{"compound": "the reaction HCOOH* → CHOH* + O* on Ru(0001) precovered with 2.9 CH2CHCH2 per nm²", "system": "1.02 nm² cell", "method": "rev-vdW-DF2", "O-C distance in the transition state (breaking bond) [Å]": 1.93, "magnitude of the transition state's imaginary frequency (rigid slab) [cm-1]": 426, "net Bader charge on the adsorbate in the transition state [e]": -0.83, "zero-point correction to the forward barrier [eV]": -0.03}